Sr3Al2As4 (C2/c): calculated and measured properties

Density. Calculations give 4.22 g/cm³ with HSE06, 4.213 g/cm³ with r2SCAN, 4.23 g/cm³ with r2SCANh and 4.27 g/cm³ with r2SCAN+rVV10. Measurements give 4.259 g/cm³ (monoclinic, 200 K, from X-ray cell).